Calculated properties

r2SCAN gives the (11-20) face of CsLuTe2 (cesium lutetium telluride) (#194) (slab thickness = 11.0 Å) an E_surf of 0.4 J/m^2.

r2SCAN predicts that the (001) face of TiPdSi (titanium palladium silicide) (#62) (slab thickness = 11.0 Å) has a work function of 3.9 eV.

PET-OMat-S (machine-learned potential) gives the (100) surface of Sc2Zn (I4/mmm) (6.5 Å film) an E_surf of 1.2 J/m^2.

HSE06 gives intermetallic PdAu12Ag3 (#123) a D(E) averaged from about 0.4 eV below to about 0.4 eV above E_F of 0.253 states/eV per atom.